First-principles data

Compound  Symmetry  System  Method  Remark  Result
O-site Cl dopant in amorphous InGaZnO (In/Ga/Zn = 3/2/1)  -  O site with Zn–O = 2.01 Å and In–O = 2.04, 2.10 Å before defect formation  HSE06 (relaxed in HSE06)  a learned potential made the glass; not checked against measurements; one site in one model  ΔE_rxn of O vacancy filling (½Cl2 reference, charge 0 → +1, E_F = E_C, negative when favored) -1.57 eV; ΔE_rxn of O vacancy filling (½Cl2 reference, charge +2 → +1, E_F = E_C, negative when favored) -1.55 eV
Lu3Ni7B2  #194  after r2SCAN structural relaxation  LAK  -  ρλ along the a axis at constant λ 24.7 ×10⁻¹⁶ Ω m²; ρλ along the c axis at constant λ 11.7 ×10⁻¹⁶ Ω m²; ρ_0λ from the directionally averaged conductivity in the constant-mean-free-path approximation 18.0 ×10⁻¹⁶ Ω m²